Mg$_{4}$Cl$_{3}$FAt$_{4}$ [I-42m] | DD-RSH-CAM | calculated band gap: 2.93 eV
InGaScAsS$_{3}$ [Cm] | HSE06 | calculated band gap: 1.51 eV
Pt$_{2}$CuAl [P4/mmm] | HSE06 | calculated band gap: 0.00 eV
ordered Cs$_{3}$AuI$_{0.5}$Br$_{1.5}$ [C2] | DD-r²SCANH | calculated band gap: 5.12 eV
SrLaRu$_{2}$Ge$_{2}$ [P4mm] | PBEsol | calculated band gap: 0.00 eV
Mo$_{3}$RhPt$_{2}$ [P4/mmm] | HSE06 | calculated band gap: 0.00 eV
InB3P4 [Cm] | HSE06 (remark: doubtful) | calculated band gap: 0.49 eV
ordered CsLiMg$_{0.5}$Zn$_{0.5}$S$_{2}$ [C222] | PBE0 | calculated band gap: 4.77 eV
chalcopyrite silver gallium telluride | GW (G0W0 from r²SCAN) | calculated band gap: 1.26 eV; vs measured: band gap = 1.32 eV (chalcopyrite, 298 K, direct)
Sr4CdHgAs4 [Cm], -1% biaxial strain in the (001) plane | HSE06 | calculated band gap: 0.87 eV
W$_{2}$Mo$_{4}$RuIr [Pmmm] | HSE06 | calculated band gap: 0.00 eV
Be$_{4}$Se$_{3}$O [P-43m] | HSE06 | calculated band gap: 2.52 eV
ordered Mg$_{0.25}$Hg$_{0.75}$S [I-42m] | LDA | calculated band gap: 0.21 eV
Ag2CdPbO4 [I-42m] | LDA | calculated band gap: 0.00 eV
Mo$_{2}$WTiSi$_{4}$ [Pmm2] | HSE06 | calculated band gap: 0.00 eV
TiGeO$_{4}$ [I4$_{1}$/a] | LDA | calculated band gap: 2.63 eV
HfPtAg$_{2}$ [I4/mmm], cell parameters taken from HfPtPd$_{2}$ | HISS | calculated band gap: 0.00 eV
phosphonium bromide [P4/nmm] | rVV10 | calculated band gap: 3.92 eV
Y2GeCl2 [C2/m] | MN12-SX | calculated band gap: 0.57 eV
Ta$_{5}$Ru [Cmmm], +3% uniaxial deformation along [100] | PBEsol | calculated band gap: 0.00 eV
AsSeI [P2$_{1}$/m] | HSE06+D3(BJ) | calculated band gap: 1.60 eV
TaMo$_{2}$N [C2/m] | vdW-DF3-opt1 | calculated band gap: 0.00 eV
ordered InTe$_{0.5}$S$_{0.5}$ [P1] | DD-r²SCANH | calculated band gap: 1.54 eV
zinc-blende BeSe [F-43m] | r²SCANh | calculated band gap: 3.66 eV; vs measured: band gap = 4.2 eV
ordered ZnSe$_{0.75}$Te$_{0.25}$ [Pmm2], sheared by +1.8% between the [100] and [001] axes | HSE06 | calculated band gap: 2.19 eV
Sr$_{2}$Ir$_{2}$AlSi [P4mm], biaxially strained by -4.5% in the (001) plane | SCAN | calculated band gap: 0.00 eV
CuAu-ordered In$_{0.5}$Ga$_{0.5}$P [P-4m2], +1% uniaxial deformation along [001] | HSE06 | calculated band gap: 1.77 eV; vs measured: unstrained In0.5Ga0.5P (phase not stated): band gap = 1.8 eV
hafnium germanate [Cmmm], at a pressure of 5 GPa | r²SCAN | calculated band gap: 2.36 eV
cadmium cyanamide [I-42d], biaxially strained by +1.5% in the (100) plane | HSE06 | calculated band gap: 3.74 eV
NaLi$_{2}$YAs$_{2}$ [P-3m1] | TASK | calculated band gap: 1.24 eV
triclinic CaGe$_{2}$O$_{5}$, biaxially strained by +2% in the (100) plane | PBEsol | calculated band gap: 2.38 eV
ordered Hg$_{0.6}$Zn$_{0.4}$Te [I-4m2], +1.2% uniaxial deformation along [001] | B3PW91 | calculated band gap: 0.87 eV